DFT results

Task: estimate the SevenNet-l3i5 (machine-learned potential) result for ordered YAs₀.₅Sb₀.₅ (R3̄m, no. 166).
Answer: K_0 68 GPa

Q: What does SOGGA give for HgS (mercuric sulfide) (R3m, no. 160)?
A: The K_0 is 62 GPa.
In experiments on HgS (cinnabar, P3121), the bulk modulus is 19.4 GPa (diamond-anvil powder XRD).